Computed values

Within r2SCAN, the (112) surface of Ba2MoO5 (I4cm) is found to have a surface energy of 0.45 J/m².
Ni2OsIr2(011) surface (C2/m) (no spin) was studied in r2SCAN, where its surface energy equals 2.92 J/m².
Within r2SCAN+rVV10, the (203) surface of AgBr2 (P4/nmm) (remark: perhaps lowered by a distortion) is found to have a surface energy of 0.27 J/m².
Within r2SCAN, Sc2Si2Se(20-23) surface (P-6m2) is found to have a surface energy of 0.79 J/m².
Within r2SCAN, the (112) surface of Mg2HgAs2 (I41/acd) is found to have a surface energy of 0.42 J/m².
RbAuO2(100) surface (Pmmm) was studied in r2SCAN, where its surface energy equals 0.22 J/m².
ordered Cs3In0.5Ga0.5Sb2(011) surface (P21/m) was studied in r2SCAN, where its surface energy equals 0.17 J/m².
Zr8Ta3SbO26(100) surface (Pnc2) was studied in PBEsol, where its surface energy equals 2.29 J/m².
GdBiFe2O6(120) surface (Pmn21) was studied in r2SCAN, where its surface energy equals 0.92 J/m².
Fe2CoNi(103) surface (Pmmm) was studied in r2SCAN, where its surface energy equals 2.29 J/m².
Within r2SCAN, Li2Zr3Pt2AuIn3(001) surface (I-4m2) is found to have a surface energy of 1.75 J/m².
The (111) surface of BaSrAuP (F-43m) was studied in r2SCAN+rVV10 (remark: may be polar), where its surface energy equals 0.85 J/m².
Ba6SrBi3F8(103) surface (P4/mmm) was studied in PBEsol, where its surface energy equals 0.47 J/m².
AgGaSi2As2P2(100) surface (C2) was studied in r2SCAN, where its surface energy equals 0.74 J/m².
Within r2SCAN+rVV10, the (010) surface of LiCdBSe3 (Cc) is found to have a surface energy of 0.48 J/m².
Within r2SCAN+rVV10, Pb2S5(510) surface (C2) is found to have a surface energy of 0.35 J/m².
The (001) surface of CaGeO3 (I41/a) was studied in r2SCAN (remark: may be polar), where its surface energy equals 1.37 J/m².
Within PBEsol, the (201) surface of HoScZn (Pnma) is found to have a surface energy of 1.32 J/m².
NiCu2Al6(105) surface (I4/mmm) (no spin) was studied in r2SCAN, where its surface energy equals 1.49 J/m².
CuBe2GaTe4(102) surface (I-4) was studied in r2SCAN, where its surface energy equals 0.41 J/m².
Within r2SCAN, RbAg2Au3(010) surface (Cmmm) is found to have a surface energy of 0.66 J/m².
Within r2SCAN+rVV10, Cs2TlSb7(1-10) surface (P-1) is found to have a surface energy of 0.13 J/m².
Within r2SCAN+rVV10, CsMoOBr2F3(001) surface (C2/m) is found to have a surface energy of 0.08 J/m².
AgBeAuSiTe4(110) surface (I-4) was studied in r2SCAN, where its surface energy equals 0.39 J/m².
BAs3O6(010) surface (P21) was studied in r2SCAN, where its surface energy equals 0.08 J/m².
Within r2SCAN, TaVIr2Ge2(101) surface (I-42d) (remark: may be polar) is found to have a surface energy of 2.51 J/m².
NdSmO3(01-12) surface (R-3) was studied in r2SCAN+rVV10, where its surface energy equals 1.21 J/m².
NO2F(221) surface (Cmcm) was studied in r2SCAN+rVV10, where its surface energy equals 0.11 J/m².
BeSiAs2(101) surface (P-4m2) was studied in r2SCAN (remark: may be polar), where its surface energy equals 1.23 J/m².
Hg3SeS2(201) surface (P42/mnm) was studied in r2SCAN+rVV10, where its surface energy equals 0.23 J/m².
Within r2SCAN, the (10-17) surface of LaYCS (R3m) is found to have a surface energy of 1.00 J/m².
The (100) surface of CsGa5Te8 (I-4m2) was studied in r2SCAN+rVV10, where its surface energy equals 0.39 J/m².